formula	space group	functional	theoretical density [g cm⁻³]	average nearest-neighbor distance [angstrom]	unit-cell parameter a [angstrom]	unit cell dimension b [angstrom]	c [angstrom]	β (conventional cell) [°]
Rh2As2SeS	P2_1	DFT-HSE06	7.723	2.374	5.854	5.855	5.856	90.64